Calculated properties

monoclinic KSbS2 [C2/c], (001) surface plane, 8.9 Å film | HSE06@PBE | electron affinity (EA): 2.96 eV
rhombohedral ordered GaP0.5As0.5 [R3m], neutral V_P (site 2 of 2), 32-atom cell, from the pure elements | DFT (PBE) (remark: doubtful: it includes the strain energy of another functional's geometry) | formation energy E_f: 2.78 eV
tetragonal CrTaO4 [I41md], (110) surface plane, 4.6 Å film | DFT (r2SCAN) | electron affinity (EA): 4.74 eV
monoclinic ordered MoSe0.25S1.75 [Cm], neutral Se_S (site 2 of 7), 24-atom cell | GFN1-xTB (tight binding) (remark: doubtful: it relaxed to a cell whose proportions differ from the given one's by over 8%) | theoretical widest gap in the density of states around EF: 1.019 eV | theoretical energy separation between the highest filled and lowest empty states: 1.019 eV